| crystal | system | method | remark | result |
|---|---|---|---|---|
| pristine Ru(0001) | C atom (bonded to 2 H, C and Si) of intact adsorbed (3-aminopropyl)triethoxysilane, surface coverage 0.63 nm⁻² | r2SCAN+rVV10 | - | shortest bond length C-H 1.10 Å; longest bond length C-H 1.14 Å; bond length C-C 1.53 Å; bond length C-Si 1.85 Å; height above the adsorbate-free surface's top heavy atom 2.7 Å |
| OH/H-terminated Ge(100)-(2×1) (one of each per dimer, all OH on the same side of the dimer row) | C atom (in C4H13N2Si; bonded to 3 H and N; one of 4 alike) of the adsorbed product of the step O-H* + SiH(NMe2)3 → O-SiH(NMe2)2* + HNMe2, surface coverage 0.78 nm⁻² | r2SCAN+rVV10 | the product may have lower forms | shortest bond length C-H 1.09 Å; longest bond length C-H 1.10 Å; bond length C-N 1.45 Å; height above the adsorbate-free surface's top heavy atom 3.0 Å |